First-principles data

r2SCAN gives In5PBi2Sb2 [R3m] a density of 6.097 g/cm3, an avg. NN distance rNN of 2.774 Å, an a-axis lattice constant of 4.600 Å, a c of 56.48 Å and an avg. 1NN shell distance (In site) of 2.814 Å.

r2SCAN gives WZn intermetallic [P2_1/m] a density of 13.94 g/cm3, an avg. NN distance rNN of 2.553 Å, an a-axis lattice constant of 2.722 Å, a lattice parameter b of 4.292 Å, a c of 5.141 Å and a conventional unit-cell parameter β of 98.78 deg.